crystal & space group & case & theory & remark & result \\
\hline
IrIn2 & Fm-3m & - & DFT-r2SCAN & - & density of states within about 0.2 eV of the Fermi energy 0.472 states/eV per atom; mean Fermi velocity ⟨v$_{F}$⟩ 8.615 10⁵ m/s \\
ErCoGa$_{5}$ & P4/mmm & neutral Ga vacancy defect ($\mathrm{Vac_{Ga}}$) (12-fold site), 28-atom supercell & DFT-PBEsol & - & near-E$_{F}$ spin polarization -62.83 %; largest atomic spin magnetic moment 2.542 μB \\
TaNbWAl$_{9}$ & Fmm2 & Si dopant on an Al site ($\mathrm{Si_{Al}}$) (next to 8 Al, 2 Nb, 1 Ta and 1 W), site fraction 1/27 & DFT-HSE06 & - & substitution energy E$_{sub}$ 0.81 eV \\
MnPt7Si2 & I4/mmm & - & HSE12s & not the ground state & density of states within about 0.2 eV of the Fermi energy 0.328 states/eV per atom; near-E$_{F}$ spin polarization -16.59 %; largest atomic spin magnetic moment 4.553 μB \\